rev-vdW-DF2 predicts that the reaction CH3C(CH3)CH3* → CH3C(CH2)CH3* + H* on Si-terminated tetragonal WSi2(112) has a TS C···H distance (bond cleavage) of 1.65 angstrom, a ν‡ (magnitude of the imaginary frequency, fixed slab) of 911 1/cm, a q_Bader(ads) at the TS of -0.95 e and an E_ZPE(TS) − E_ZPE(IS) of -0.16 eV. r2SCAN + SOC + Boltzmann transport with a constant mean free path predicts that Ca3Ga5 (Cmcm, no. 63) (r2SCAN structure, axes a < b < c) (remark: not checked against measurements) has an orbital magnetoresistance with the field perpendicular to the current (three-axis average, field × mean free path = 100 T nm) of 2.2 %, an orbital magnetoresistance with the field perpendicular to the current (three-axis average, field × mean free path = 1000 T nm) of 67 %, a relative resistivity change from orbital motion in a longitudinal magnetic field, averaged over three axes at Bℓ = 100 T nm of 0.64 % and a relative resistivity change from orbital motion in a longitudinal magnetic field, averaged over three axes at Bℓ = 1000 T nm of 10 %. r2SCAN predicts that Cl on O's site in amorphous In-Ga-Zn oxide (In:Ga:Zn = 1:3:6) (at an O site originally bonded to Zn at 1.93 Å, Zn at 1.98 Å, Zn at 2.00 Å, Zn at 2.11 Å) (remark: a learned potential made the glass; not checked against measurements; one site in one model) has an energy of the oxygen vacancy filling reaction with half a molecule of Cl2 (defect charge 0 unfilled and +1 filled, Fermi level at the conduction band minimum, negative if favoured) of -2.83 eV and an energy of the oxygen vacancy filling reaction with half a molecule of Cl2 (defect charge +2 unfilled and +1 filled, Fermi level at the conduction band minimum, negative if favoured) of -3.44 eV. transition-state theory on optB88-vdW//r2SCAN+rVV10 predicts that tetrakis(dimethylamido)hafnium adsorbed on a full inhibitor layer of aniline (bound by aniline + OH* → C6H6N* + H2O; 4.5 per nm²) on amorphous Al2O3 film surface with an areal OH density of 7.2/nm² (1.11 nm² cell, gas at 10 Pa) (remark: not checked against measurements; one patch of a glass that a learned potential made; the slab has a lower form; with estimated vibrations) has a log10 of the equilibrium site occupancy (fraction of sites) by the intact molecule at 250 °C, neglecting reactions of -7.0.